DFT results

Cs2FBr (space group Fm-3m, cubic); PBEsol; effective mass of electrons 0.35 mₑ
ordered AlSb0.5As0.5 (space group P-4m2, tetragonal); PBE+D3(BJ); effective mass of electrons 0.15 mₑ
β-quartz silica, +1.5% (10-10) biaxial strain; PBE+D3(BJ); effective mass of electrons 0.52 mₑ [measured: SiO2 (amorphous): electron mass 0.5 m_e (film, tunnelling effective mass, thermally grown thin oxide, Fowler-Nordheim tunnelling)]
GeSi2N4 (space group P21/m, monoclinic); GFN1-xTB (tight binding); effective mass of electrons 0.98 mₑ
BaAg2O2 (space group I41/amd); r2SCAN; effective mass of electrons 0.89 mₑ
SnWO5 (space group Pm, monoclinic), shear strain of +3.6% between the [100] and [010] directions; PBE (remark: doubtful: the cells may differ in a second way, such as a distortion that only some of them made, so their differences needn't come from the stated change); effective mass of electrons 0.56 mₑ
ordered Sn0.5Si0.5O2 (space group F-43m, cubic); mBJ; effective mass of electrons 0.56 mₑ
Y2InGaO6 (space group P-6m2, hexagonal), at the lattice parameters of Sc2InGaO6; r2SCAN; effective mass of electrons 0.45 mₑ